Calculated properties

1. Cd2ZnS3 [Cmc21], (310) surface: DFT-r2SCAN specific surface energy 0.44 J/m^2
2. Ti2PdCu2 [P4/nmm], (110) surface plane: DFT-r2SCAN specific surface energy 1.83 J/m^2
3. Sc3TaH8 [I4/mmm], (213) surface plane: DFT-r2SCAN specific surface energy 1.50 J/m^2
4. Gd2CdSe4 [Fd-3m], (100) surface: r2SCAN+rVV10 specific surface energy 0.64 J/m^2